Simulation summary

r2SCAN+rVV10 run on one yttrium atom on an unsupported, defect-free monolayer of 1H-MoS2, at the transition state for passing through finished: E_def(sheet) = 8.98 eV
r2SCAN+rVV10 run on single Bi atom on S-deficient freestanding monolayer 1T-PtS2, with a closest pair of S atoms removed from the top and bottom surfaces, at the transition state for passing through finished: E_def(sheet) = 3.51 eV
r2SCAN+rVV10 run on single Ti atom on S-deficient freestanding monolayer 1T-TiS2, with a closest pair of S atoms removed from the top and bottom surfaces, at the transition state for passing through finished: E_def(sheet) = 2.13 eV
r2SCAN+rVV10 run on In adatom on free-standing 1L 1H-WSe2 with one top-face Se atom exchanged for O, at the transition state for passing through finished: E_def(sheet) = 6.66 eV
r2SCAN+rVV10 run on Pd on free-standing pristine 1L 1H-WSe2 under +4% biaxial strain (tensile), at the transition state for passing through finished: E_def(sheet) = 4.77 eV
r2SCAN+rVV10 run on single Mo atom on unsupported pristine monolayer hexagonal BN at 4% equibiaxial tensile strain, at the transition state for passing through finished: E_def(sheet) = 10.99 eV
rev-vdW-DF2 run on single Au atom on free-standing monolayer 1H-TaS2 with a single Ta vacancy, at the transition state for passing through finished: E_def(sheet) = 0.61 eV
r2SCAN+rVV10 run on one V atom on free-standing graphene with a N-substituted C monovacancy (3 N atoms replacing the rim atoms), at the transition state for passing through finished: E_def(sheet) = 2.46 eV
r2SCAN+rVV10 run on one Ni atom on free-standing monolayer 1H-MoS2 with Nb in place of one Mo, at the transition state for passing through (remark: the path crosses beside the opening) finished: E_def(sheet) = 2.90 eV
r2SCAN+rVV10 run on Rh adatom on a free-standing 1T-PtSe2 monolayer containing a single top-layer Se vacancy, at the transition state for passing through finished: E_def(sheet) = 2.63 eV
r2SCAN+rVV10 run on single Bi atom on freestanding 1H-MoTe2 monolayer with one Te vacancy in the top Te layer, at the transition state for passing through finished: E_def(sheet) = 5.10 eV
r2SCAN+rVV10 run on one Ag atom on free-standing monolayer 1H-MoSe2 with O in place of one Se of the upper face, at the transition state for passing through finished: E_def(sheet) = 5.62 eV